DFT results

PdCs2H4 in #136 by r2SCAN+rVV10 -> Pd–H nearest-neighbor distance 1.65 Å, Cs–H nearest-neighbor distance 3.12 Å